| compound | case | theory | remark | result |
|---|---|---|---|---|
| a Si vacancy near the interface of pseudomorphic Si0.5Ge0.5 on Si(001) | 2.0 Å into the Si from interface 1, at a site bonded to 4 Si | HSE | one site in one model; this method missed its lab check | isotropic HFCC (29Si) of the atom with the largest spin population, charge state -1 -390.1 MHz |
| O vacancy close to the Si(001)/HfSiO4 interface | 1.2 Angstrom into the amorphous HfSiO4 layer from interface 2, the lower Si(001) surface facing HfSiO4, site bonded to 1 Hf + 1 Si | HSE | one site in one model; this method missed its lab check | isotropic HFCC (29Si) of the atom with the largest spin population, charge state +1 -251.4 MHz |
| interstitial oxygen near the SiO2/Si(111) heterointerface | 0.7 Å from interface 1 into the Si, q = 0: bonded to 2 Si, q = -2: bonded to 2 Si | HSE | one site in one model; its rebonding leaves an atom further out short of a bond; this method missed its lab check | isotropic HFCC (29Si) of the atom with the largest spin population, charge state -1 -268.7 MHz |